Simulation summary

the reaction AlH(CH3)2F* → AlH(CH3)F* + CH3* on Al-terminated γ-TiAl(110) | optB88-vdW//rev-vdW-DF2 (remark: the same calculation in rev-vdW-DF2 missed its lab check; further bonds break past the saddle) | activation barrier from the adsorbed reactant: 0.33 eV
4H-SiC, Au$_\text{Si}$ defect, lattice site of multiplicity 2 and Wyckoff letter b, bonded to 4 C, bond lengths averaging 1.89 Å | HSE06 hybrid DFT | emission width at 300 K (electron capture at charge 0): 0.34 eV
gas-phase reaction TiBr$_{4}$ + CH$_{3}$OH → Ti(CH$_{3}$O)Br$_{3}$ + HBr | CCSD(T)//ωB97X-D3(BJ) (remark: the same calculation in ωB97M-V missed its lab check on transition metals' reaction enthalpies) | reaction enthalpy at 298 K: -16.4 kJ/mol
zinc cluster (n = 2) on a bare alpha-phase Al$_{2}$O$_{3}$(0001) substrate, most stable horizontal arrangement | r2SCAN+rVV10 | shortest Zn-Zn distance within the cluster: 2.44 Å | shortest distance to a surface O atom: 2.04 Å | net Bader charge on the cluster: 0.08 e | net Hirshfeld spin moment on the cluster: 0.0 μB | adhesion energy against the free cluster frozen in this shape (positive if bound): 1.39 eV
CH$_{3}$N(C)CH$_{3}$(ads) → CH$_{3}$N(C)CH$_{2}$(ads) + H(ads) on the W(110) surface | rev-vdW-DF2 | C-H distance in the transition state (breaking bond): 1.47 Å | magnitude of the transition state's imaginary frequency (rigid slab): 1132 cm-1 | net Bader charge on the adsorbate in the transition state: -1.18 e | zero-point correction to the forward barrier: -0.16 eV
Cu in Fm-3m, in compression along [100], other stresses relaxed | RPBE (remark: not checked against measurements) | ideal compressive strength (first peak of the true stress): 3.14 GPa | engineering compressive strain at the peak stress: 8.8 %
NH/RuSi(110), CsCl-type, Ru/Si-terminated surface, cell cross-section 0.97 nm^2 | r2SCAN+rVV10//rev-vdW-DF2 (remark: not checked against measurements; the surface itself rearranges; lies above a mixture of thinner and denser layers in rev-vdW-DF2) | mean formation energy per adsorbate (9.3 per nm², against NH3(g) and H2(g)): -0.02 eV | mean formation energy per adsorbate (13.4 per nm², against NH3(g) and H2(g)): 0.13 eV
a shorted capacitor of polar (Pca21) Hf0.5Zr0.5O2 (111) between Ru(0001) electrodes, 6 cation planes thick, ordered alloy, hcp Ru strained to fit the film, abrupt single-domain model, polarization counted from cubic fluorite, with 1/2 O added and 1/2 H added for each outermost cation at its top interface, polarized away from the top interface | r2SCAN+rVV10 (remark: not checked against measurements) | out-of-plane zero-field polarization of the structure in the film's middle (counted from cubic fluorite): 28.5 μC/cm² | electric displacement field in the film's middle: 27.7 μC/cm² | out-of-plane strain in the film's middle (relative to the bulk at the same in-plane lattice): 0.1 % | mean out-of-plane polar cation-anion offset in the bulk: 0.17 Å
antipolar Pbca polymorph of HfO$_{2}$ containing 3.12% yttrium in its cation sublattice and 1.56% fluorine in its anion sublattice, zero stress, one Hf$_{31}$YO$_{63}$F special quasirandom structure (SQS) | DFT (PBEsol) (remark: not checked against measurements) | shortest edge of the pseudocubic cell: 5.001 Å | middle edge of the pseudocubic cell: 5.059 Å | longest edge of the pseudocubic cell: 5.225 Å
Zr-substituted perovskite SrTiO$_{3}$ (1 Zr on Ti sites per 4 formula units), epitaxial (110) film, 0% misfit strain, single-domain P1 phase, pseudocubic frame with a ≤ b, at 0 K and constant strain | DFT (PBEsol) (remark: the same calculation in r2SCAN+rVV10 missed its lab check; for one orientation of the dopants; seems to include a switch that may be irreversible; the cell is polar, so this may be a frozen ferroelectric's response; r2SCAN+rVV10 missed a lab check of how strain shifts anatase's soft mode; omits the quantum motion that keeps real SrTiO3 non-polar) | polarization induced by 1 MV/cm (normal to the film, in the softer sense): 38.27 μC/cm² | energy density stored at 1 MV/cm (normal to the film, in the softer sense): 10.41 J/cm³
hydrogen interstitial (H_i) in a-In-Ga-Zn-O with In:Ga:Zn = 5:1:3, mean across samples | r2SCAN + transition-state theory (remark: a learned potential made the glass; the activation energy is too high, to judge by measurements) | activation energy of the defect's diffusivity (charge +1, 100 to 400 °C): 1.35 eV
surface-hydroxylated m-HfO$_{2}$($\bar{1}$11) (2.3 OH_t and 2.3 OH_br per nm²), F atom (bonded to C, and to Hf of the surface) of intact adsorbed CHF3, adsorbate coverage of 0.76 per nm² | PBEsol ΔSCF on r2SCAN+rVV10 geometries (remark: not checked against measurements) | core-level F 1s binding-energy shift (relative to F bonded to C in gaseous CHF3): -1.29 eV
gas-phase dissociation GaH2(OtBu) → GaH2 + OtBu | PBE0-D3(BJ)//ωB97X-D3(BJ) (remark: not checked against measurements) | bond dissociation energy at 0 K: 3.88 eV
the reaction Ru(EtCp)2* → Ru(EtCp)* + (EtCp)* on Ru(0001) precovered with 1.3 (EtCp) per nm², 1.59 nm² cell | RPBE//rev-vdW-DF2 (remark: DFT didn't follow the whole path; the reactant is unbound in this method, so this means little) | activation barrier from the adsorbed reactant: 1.54 eV
gas-phase dissociation TeMe(SH) → TeMe + SH | CCSD(T)//ωB97X-D3(BJ) (remark: not checked against measurements) | bond dissociation energy at 0 K: 2.16 eV
amorphous In-Ga-Zn oxide (In:Ga:Zn = 2:2:1), In atom (bonded to 6 O; 3.39 Å from the defect) at interstitial H (charge -1; as H on metal; nearest metals In at 1.9 Å, In at 2.0 Å, Ga at 2.8 Å, Ga at 3.0 Å and In at 3.3 Å) | r2SCAN meta-GGA (remark: not checked against measurements; a learned potential made the glass; usually not the lowest form at this charge; without the cell's charged background, about 0.2 eV higher per unit of positive charge; with the core hole its sign may differ) | initial-state In 1s binding-energy shift (relative to its element's mean in the defect-free film): 0.06 eV | initial-state In 1s binding-energy shift (relative to the same atom without the defect): -0.09 eV
cleavage of hydrogen from surface-bound CH$_{3}$CH(CH$_{3}$)NH, with CH$_{3}$CH(CH$_{3}$)N and H both staying adsorbed, on CoSi$_{2}$(111) terminated by silicon | harmonic transition-state theory on optB88-vdW//rev-vdW-DF2 (remark: the same calculation in rev-vdW-DF2 missed its lab check on barriers) | log10 of the forward rate constant in s⁻¹ (200 °C): -0.7 | log10 of the forward rate constant in s⁻¹ (300 °C): 1.8 | log10 of the forward rate constant in s⁻¹ (400 °C): 3.5 | log10 of the backward rate constant in s⁻¹ (300 °C, per site at unit coverages): 6.7
GaInZnO$_{4}$ in R3m, rhombohedral, Zr$_\text{Ga}$ defect, ordered model, q = +1, n$_{def}$ = 1×10²⁰ cm⁻³, without phonon-carrier scattering | HSE06 (partly with r2SCAN force constants) + T-matrix and Boltzmann transport (remark: the same calculation in r2SCAN missed its lab check on dopants that give free carriers; the defect's scattering is probably a little low; the real, disordered material conducts heat much less well) | lattice thermal conductivity at 300 K (perpendicular to c): 26.7 W/(m K) | lattice thermal conductivity at 300 K (along c): 19.0 W/(m K)
the aqueous equilibrium [Zr(OH)4(H2O)2] + CH3O3S⁻ + H⁺ ⇌ [Zr(CH3O3S)(OH)3(H2O)2] + H2O, ligand, in any protonation state: methanesulfonate | LC-ωPBE-D3(BJ)/SMD//B3LYP-D4 with no outer waters and a literature proton hydration energy (remark: not checked against measurements, and ωB97M-V/SMD's mean absolute error on binding constants is 8.1 log units) | log10 of the equilibrium constant at 25 °C: 8.2
the gas-phase dissociative electron attachment e⁻ + SiF3(NMe2) → SiF3⁻ + NMe2 | PBE0-D3(BJ)//ωB97X-D3(BJ) (remark: not checked against measurements) | thermochemical threshold energy at 0 K: 2.02 eV
bulk solid MgO in Fm-3m, etch reaction MgO(s) + 2 HCl(g) + 2 NH3(g) → MgCl2(NH3)2(g) + H2O(g) | r2SCAN+rVV10 | overall reaction energy per atom removed: -0.94 eV
amorphous In-Ga-Zn-O (In:Ga:Zn = 2:3:1), O atom (bonded to 3 Ga at 1.83 to 1.87 Å), quenched, defect-free, sample ID 2 | LAK on r2SCAN geometries (remark: such values missed their lab check; a learned potential made the glass) | quadrupole coupling C_Q of ¹⁷O: 5.98 MHz
La/Al co-doped SrTiO$_{3}$ perovskite (1 La replacing Sr and 1 Al replacing Ti per 4 f.u.), lowest arrangement found, (001) film clamped to the lattice of SrRuO3, space group P1, pseudocubic axes a ≤ b | DFT (PBEsol) (remark: not checked against measurements; for one orientation of the dopants) | lattice constant a: 3.900 Å | lattice constant b: 3.900 Å | lattice constant c: 3.840 Å | volume per formula unit: 58.40 Å³ | mean bond angle at the anions that join octahedra: 168.8 degrees | largest deviation of a cell angle from 90°: 0.2 degrees
silanol-terminated SiO$_{2}$ (α-cristobalite, (101) face) with 4.9 single ≡Si–OH sites per nm², Si atom (in C4H11NSi; bonded to N and 2 C, and to O of the surface) of the adsorbed product of the step O-SiMe2(NMe2)* + H → O-SiMe2(NMeCH2)* + H2 (earlier: SiMe2(NMe2)2 binds at O-H and loses NMe2 as HNMe2), adsorbate coverage of 0.61 per nm² | PBEsol ΔSCF on r2SCAN+rVV10 geometries (remark: its lab check passed, but had no case like this; the product may have lower forms) | core-level Si 2p3/2 binding energy (from the vacuum level of the adsorbate-free surface, calibrated to one measured line): 106.97 eV | core-level Si 2p3/2 binding-energy shift (relative to the substrate's own line): -1.44 eV